{"compound": "SrAg2GaSi", "space_group": "I4mm", "system": "(100) surface, 6.7 Å film", "method": "rev-vdW-DF2", "calculated energy gap [eV]": 0.0}
{"compound": "(110) zinc-blende ZnTe surface", "system": "17.1 Å thick", "method": "LAK", "calculated direct band gap [eV]": 2.208, "experiment": "bulk ZnTe (cubic, F-43m): band gap 2.2 eV (298 K)"}